Calculated properties

Within r²SCAN, a Bi substitutional on Sb (next to 1 Al and 3 In) in In$_{3}$AlPSb$_{3}$ (space group No. 160) (8.33% Bi substitution) is found to have a lattice constant a of 4.461 Å, a cell length c of 43.83 Å, an average of the 4 shortest interatomic distances from the doping site of 2.804 Å and a relative change in volume per atom of 0.548 %.
RbKMgH$_{4}$ (space group No. 107) was studied in r2SCAN-L, where its electron effective mass m* equals 0.49 m₀.
Neutral Te on the Sb site in a sheet of SnBiSbTe$_{4}$ (28-atom simulation cell) was studied in GGA-PBEsol (remark: doubtful: the moment doesn't fit the electron count, so bands are partly filled on this k-mesh), where its net magnetic moment of the simulation cell (spin only) equals 0.546 μB and its max. atomic spin moment m$_{s}$ equals 0.148 μB.
Within GGA-PBEsol, neutral As on the Ge site in AgGeAsO$_{5}$ (space group No. 15) (32-atom simulation cell) is found to have a calculated largest spacing between adjacent energy levels near the Fermi level of 0.828 eV and a calculated energy gap between occupied and unoccupied states of 0.000 eV.
CdHg2STe2 (space group Imm2) was studied in Stillinger-Weber (force field), where its G$_{VRH}$ equals 18.49 GPa, its isotropic Young's modulus in the Voigt–Reuss–Hill (VRH) scheme equals 49.10 GPa, its ν (Hill average) equals 0.328, its longitudinal wave velocity of the polycrystalline aggregate equals 3.154 km/s, its isotropic aggregate V$_{S}$ equals 1.597 km/s and its Debye characteristic temperature from elastic data equals 170.5 K.
Within r2SCAN-L, a Ta substitutional on Al (site 2 of 2) in D022 VAl$_{3}$ (space group No. 139) (sublattice concentration 1/27) is found to have an electronic density of states near the Fermi level (within about 0.4 eV) of 0.381 states/eV per atom.
a NbPd$_{2}$(010) slab (space group No. 71) (11.7-Å-thick slab) was studied in GGA-PBEsol, where its E$_{vac}$ − E$_{F}$ equals 4.47 eV.
Within r2SCAN+SOC, a neutral Ir monovacancy in HfZrIr$_{4}$Zn$_{2}$ (space group No. 123) (relative to the pure elements, supercell of 32 atoms) is found to have an energy of formation of 1.50 eV.
Within r2SCAN+rVV10, N substituting for O (next to 6 Ba) in Ba3NiO5 (space group I4/mcm) (1 in 20) (remark: doubtful: it includes the strain energy of another functional's geometry) is found to have a substitution energy E$_{sub}$ of 4.58 eV.
a Mn$_{4}$AuC$_{2}$As(11$\bar{2}$0) slab (space group No. 187) (4.4-Å-thick slab) was studied in HSE, where its electronic density of states near the Fermi level (within about 0.2 eV) equals 0.290 states/eV per atom, its spin polarization near the Fermi level equals 28.61 % and its max. atomic spin moment m$_{s}$ equals 3.662 μB.
Within GGA-PBEsol, an In substitutional on vanadium in L12 VRh$_{3}$ (sublattice concentration 1/8) is found to have a substitution energy E$_{sub}$ of 0.75 eV.
Neutral Sc on the Y site (site 3 of 3) in Y$_{3}$Sc$_{4}$AlN$_{8}$ (space group No. 3) (relative to the pure elements, supercell of 32 atoms) was studied in r²SCAN, where its energy of formation equals -0.59 eV.
Within AM05, a Zn substitutional on In in MgPt$_{2}$In (space group No. 123) (sublattice concentration 1/8) (remark: doubtful: it includes the strain energy of another functional's geometry) is found to have a substitution energy E$_{sub}$ of -0.28 eV.
a FeCu$_{8}$(110) slab (space group No. 139) (10.7-Å-thick slab) was studied in GGA-PBEsol (remark: not the ground state), where its magnetic moment equals 0.31 μB per atom.
The (100) surface of Ca2LaIr (space group Pnma) (11.3 Å film) was studied in HSE12s, where its E$_{vac}$ − E$_{F}$ equals 2.97 eV.
A sheet of WSTe (space group R3m) (4 layers) was studied in HISS (remark: doubtful), where its electron affinity (EA) equals 2.99 eV.
Within CAM-B3LYP, Te substituting for Br (4-fold site) in Cs2Li3Br5 (space group C2/m) (1 in 15) is found to have a calculated energy gap between occupied and unoccupied states of 4.553 eV, a net magnetic moment of the simulation cell (spin only) of 1 μB and a max. atomic spin moment m$_{s}$ of 0.553 μB.
Within HSE, a Pd$_{2}$GeSi(110) slab (space group No. 99) (19.3-Å-thick slab) (remark: doubtful: it includes the strain energy of another functional's geometry) is found to have a γ$_{surf}$ of 0.70 J/m².
NbSnS$_{4}$ (space group No. 12) was studied in rev-vdW-DF2, where its electronic density of states near the Fermi level (within about 0.2 eV) equals 0.416 states/eV per atom.
Within HSE, an Al substitutional on Si (site 1 of 4) in TiSi$_{2}$C$_{3}$ (space group No. 8) (sublattice concentration 1/16) (remark: doubtful: it includes the strain energy of another functional's geometry) is found to have a substitution energy E$_{sub}$ of 1.65 eV.
Na$_{2}$ScSbSe$_{2}$S$_{2}$ (space group No. 10) was studied in r²SCAN, where its harmonic average of the effective mass of holes over crystal directions equals 0.371 m₀, its G$_{VRH}$ equals 30.85 GPa, its isotropic Young's modulus in the Voigt–Reuss–Hill (VRH) scheme equals 75.92 GPa, its ν (Hill average) equals 0.231, its longitudinal wave velocity of the polycrystalline aggregate equals 4.738 km/s and its isotropic aggregate V$_{S}$ equals 2.804 km/s.
PbSbO$_{2}$I (space group No. 11) was studied in PBEsol+D3(BJ) (remark: doubtful: it includes the strain energy of another functional's geometry), where its formation energy per atom equals -1.30 eV per atom.
A neutral F monovacancy (site 4 of 4) in KSb$_{4}$F$_{13}$ (space group No. 82) (relative to the pure elements, supercell of 36 atoms) was studied in r²SCAN, where its energy of formation equals 4.72 eV.
an Y$_{5}$GaAl$_{4}$(110) slab (space group No. 123) (5.0-Å-thick slab) was studied in HSE, where its electronic density of states near the Fermi level (within about 0.2 eV) equals 0.588 states/eV per atom.
Within PBEsol+DMFT, a Co substitutional on Ni (next to 4 Fe, 4 Mn and 4 Ni) in MnFe$_{5}$Ni$_{4}$ (space group No. 123) (12.5% Co substitution) is found to have a largest paramagnetic-state d-shell local moment at long times of 1.976 μB and a largest equal-time local magnetic moment of any d shell of 2.550 μB.
Within HSE, a FePt$_{2}$(10$\bar{1}$0) slab (space group No. 189) (19.1-Å-thick slab) is found to have an E$_{vac}$ − E$_{F}$ of 4.92 eV.
Within r²SCAN, the (10-10) surface of ScZnIn (space group P-62m) (13.1 Å film) is found to have an electronic density of states near the Fermi level (within about 0.2 eV) of 0.635 states/eV per atom.
Within GGA-PBEsol, a neutral Cs vacancy in CsInBr3 (space group R-3) (30-atom cell, from the pure elements) is found to have an energy of formation of 3.45 eV.
P substituting for O in delafossite CuInO2 (space group R-3m) (1 in 14) was studied in GGA-PBEsol, where its calculated largest spacing between adjacent energy levels near the Fermi level equals 0.510 eV and its calculated energy gap between occupied and unoccupied states equals 0.000 eV.
Ti$_{4}$Au$_{4}$Al$_{3}$In (space group No. 44) was studied in r²SCAN, where its V/N equals 16.8 Å³/atom.
A neutral In monovacancy (site 4 of 5) in In$_{5}$Ga$_{3}$Se$_{5}$S$_{3}$ (space group No. 156) (relative to the pure elements, supercell of 48 atoms) was studied in vdW-DF2 (remark: doubtful: it includes the strain energy of another functional's geometry), where its energy of formation equals 2.65 eV.
Within HSEsol, the (010) surface of Ga3NPAs (space group Imm2) (5.5 Å film) is found to have an electron affinity (EA) of 4.52 eV.